DFT results

| Compound | Space group | System | Method | Remark | Result | measured |
|---|---|---|---|---|---|---|
| RbICl2 | P6_3/mmc | - | HSE | - | crystal density 2.458 g/cc; ⟨d_NN⟩ 2.749 Å; a-axis lattice constant 5.336 Å; length of lattice vector c 15.52 Å; ⟨d_NN⟩ (Rb site, 6-fold coordination) 3.357 Å | - |
| Os2Ba2O7 | Fd-3m | - | r²SCAN | - | crystal density 8.267 g/cc; ⟨d_NN⟩ 2.084 Å; a-axis lattice constant 10.72 Å; ⟨d_NN⟩ (Os site, 6-fold coordination) 1.996 Å | - |
| PtCr8 | I4/mmm | - | r²SCAN | - | crystal density 9.485 g/cc; ⟨d_NN⟩ 2.391 Å; a-axis lattice constant 8.627 Å; length of lattice vector c 2.874 Å; ⟨d_NN⟩ (Cr site, 14-fold coordination) 2.648 Å | - |
| AgGaKFrCl6 | F-43m | - | HSE | - | crystal density 3.967 g/cc; ⟨d_NN⟩ 2.677 Å; a-axis lattice constant 10.30 Å; ⟨d_NN⟩ (Ga site, 6-fold coordination) 2.389 Å | - |
| ZrGe2 | P6222 | - | r²SCAN | - | crystal density 7.240 g/cc; ⟨d_NN⟩ 2.782 Å; a-axis lattice constant 5.152 Å; length of lattice vector c 7.080 Å; ⟨d_NN⟩ (Zr site, 10-fold coordination) 2.903 Å | - |
| Zn3Sn2HgO6 | P4mm | - | r2SCAN+rVV10 | - | crystal density 6.917 g/cc; ⟨d_NN⟩ 2.068 Å; a-axis lattice constant 3.896 Å; length of lattice vector c 11.55 Å; ⟨d_NN⟩ (Hg site, 4-fold coordination) 2.288 Å | - |
| Rh4Zr4Sb3As | P-43m | - | HSE | - | crystal density 8.425 g/cc; ⟨d_NN⟩ 2.679 Å; a-axis lattice constant 6.213 Å; ⟨d_NN⟩ (Zr site, 4-fold coordination) 2.690 Å | - |
| Mn4TaTi3 | C2/m | - | r²SCAN | - | crystal density 8.502 g/cc; ⟨d_NN⟩ 2.566 Å; a-axis lattice constant 8.461 Å; b 5.970 Å; length of lattice vector c 9.422 Å; angle between the a and c axes of the conventional cell 116.7 ° | - |
| Mn4V2GeSi | I4mm | - | r²SCAN | doubtful | crystal density 7.585 g/cc; ⟨d_NN⟩ 2.447 Å; a-axis lattice constant 5.726 Å; length of lattice vector c 11.28 Å | - |
| Au2ScCaGe2 | P-3m1 | - | r²SCAN | - | crystal density 8.496 g/cc; ⟨d_NN⟩ 2.737 Å; a-axis lattice constant 4.416 Å; length of lattice vector c 7.225 Å; ⟨d_NN⟩ (Au site, 3-fold coordination) 2.551 Å | - |
| NbYSe4 | I4_1/a | - | HSE | - | crystal density 5.256 g/cc; ⟨d_NN⟩ 2.499 Å; a-axis lattice constant 6.559 Å; length of lattice vector c 14.62 Å; mean first-shell distance at the Se site 2.408 Å | - |
| Lu3Y5Sb8 | R-3m | - | r²SCAN | - | crystal density 6.884 g/cc; ⟨d_NN⟩ 3.071 Å; a-axis lattice constant 8.720 Å; length of lattice vector c 21.36 Å; ⟨d_NN⟩ (Lu site, 6-fold coordination) 3.059 Å | - |
| Sr2MnNbO6 | I4/m | - | r²SCAN | - | crystal density 5.568 g/cc; ⟨d_NN⟩ 2.082 Å; a-axis lattice constant 5.461 Å; length of lattice vector c 8.383 Å; shortest interatomic distance involving Nb 1.971 Å | - |
| ZrHfO4 | R-3m | - | r²SCAN | - | crystal density 8.541 g/cc; ⟨d_NN⟩ 2.183 Å; a-axis lattice constant 3.580 Å; length of lattice vector c 17.54 Å; ⟨d_NN⟩ (Hf site, 8-fold coordination) 2.184 Å | - |
| Cu3Se2 | Cmcm | - | GGA-PBEsol | - | crystal density 7.516 g/cc; ⟨d_NN⟩ 2.510 Å; a-axis lattice constant 3.617 Å; b 12.17 Å; length of lattice vector c 6.996 Å; mean first-shell distance at the Cu site 2.660 Å | Cu3Se2 (umangite, tetragonal, P-421m): density = 6.604 g/cm³ (298 K, natural mineral) |
| ZnMgPb2Se4 | Pmmm | - | r²SCAN | - | crystal density 6.773 g/cc; ⟨d_NN⟩ 2.917 Å; a-axis lattice constant 4.147 Å; b 5.843 Å; length of lattice vector c 8.296 Å; ⟨d_NN⟩ (Mg site, 6-fold coordination) 2.944 Å | - |
| Hf3O5 | C2/c | - | r²SCAN | - | crystal density 10.09 g/cc; ⟨d_NN⟩ 2.066 Å; a-axis lattice constant 10.79 Å; b 5.281 Å; length of lattice vector c 7.773 Å; angle between the a and c axes of the conventional cell 113.8 ° | - |
| W3Ni | Fm-3m | - | GGA-PBEsol | - | crystal density 17.39 g/cc; ⟨d_NN⟩ 2.665 Å; a-axis lattice constant 6.154 Å; ⟨d_NN⟩ (Ni site, 8-fold coordination) 2.665 Å | - |
| ZnPbSn4Se6 | C2/m | - | r²SCAN | - | crystal density 6.332 g/cc; ⟨d_NN⟩ 2.780 Å; a-axis lattice constant 7.386 Å; b 12.36 Å; length of lattice vector c 7.411 Å; angle between the a and c axes of the conventional cell 108.8 ° | - |
| Pt4Ir3Mo | I4/mmm | - | r²SCAN | - | crystal density 20.22 g/cc; ⟨d_NN⟩ 2.734 Å; a-axis lattice constant 3.895 Å; length of lattice vector c 15.72 Å; ⟨d_NN⟩ (Ir site, 12-fold coordination) 2.771 Å | - |
| Co3Si | Pm-3m | - | r²SCAN | - | crystal density 7.820 g/cc; ⟨d_NN⟩ 2.487 Å; a-axis lattice constant 3.517 Å; ⟨d_NN⟩ (Co site, 12-fold coordination) 2.487 Å | - |
| Ga4As3Bi | Amm2 | Imm2 ordering | r²SCAN | - | crystal density 5.936 g/cc; ⟨d_NN⟩ 2.491 Å; a-axis lattice constant 4.122 Å; b 8.265 Å; length of lattice vector c 11.71 Å | - |
| Cu3LaAs2 | P-3m1 | - | r²SCAN | - | crystal density 7.629 g/cc; ⟨d_NN⟩ 2.596 Å; a-axis lattice constant 4.157 Å; length of lattice vector c 6.970 Å; ⟨d_NN⟩ (As site, 10-fold coordination) 2.787 Å | - |
| Bi4SeSTe4 | Pm | - | HSE06+D3 | - | crystal density 7.445 g/cc; ⟨d_NN⟩ 2.920 Å; a-axis lattice constant 7.392 Å; b 4.277 Å; length of lattice vector c 10.52 Å; angle between the a and c axes of the conventional cell 102.1 ° | - |